Simulation summary

When a (101)-oriented PtTe surface [P42/mmc] (film thickness 3.4 Å) is calculated with HISS+SOC (remark: doubtful: it includes the strain energy of another functional's geometry), the specific surface energy is 0.8 J m-2. When Zr2AgAl2 [P4/mbm] is calculated with DFT-r2SCAN, the electronic density of states near the Fermi level (within about 0.4 eV) is 0.460 states/eV per atom. When La2RhZn3 [Pmm2] is calculated with optB88-vdW, the electronic density of states near the Fermi level (within about 0.4 eV) is 0.737 states/eV per atom. When Cr2Ir [Fd-3m] is calculated with r2SCAN-L, the electronic density of states near the Fermi level (within about 0.4 eV) is 0.811 states/eV per atom.